According to optB88-vdW, a Sb substitutional on Pt (site 1 of 2) in TiPt3Te8 (P-3m1) (on 1 of 12 sublattice sites) (remark: doubtful: it includes the strain energy of another functional's geometry) has a substitution energy of 1.13 eV. At the PET-OMat-S (machine-learned potential) level, a Si substitutional on P in BeGePAs (I2_12_12_1) (on 1 of 16 sublattice sites) shows a substitution energy of 1.32 eV. According to rVV10, Sb substituting for Pt in TiSnPt2Se8 (P-1) (1 in 4) has a substitution energy of 0.63 eV. At the MACE-MPA-0 (machine-learned potential) level, an As substitutional on S (next to 1 Cu, 1 Mn and 2 Zr) in CuMnZrS4 (Imma) (on 1 of 16 sublattice sites) shows a substitution energy of 1.61 eV. At the PBEsol level, a F substitutional on Cl in YbH2O2Cl (P2_1/m) (on 1 of 4 sublattice sites) shows a substitution energy of -1.67 eV. At the r2SCAN level, a Sb substitutional on P (8-fold site) in NiZrP2 (P4/nmm) (on 1 of 16 sublattice sites) shows a substitution energy of 1.57 eV. According to MS1, a Sn substitutional on Al (site 1 of 5) in InAl5P4Sb2 (P3m1) (on 1 of 15 sublattice sites) (remark: doubtful: it includes the strain energy of another functional's geometry) has a substitution energy of 2.01 eV. According to MACE-MPA-0 (machine-learned potential), a S substitutional on O in Ca3SiO (Imma) (on 1 of 6 sublattice sites) has a substitution energy of 3.69 eV.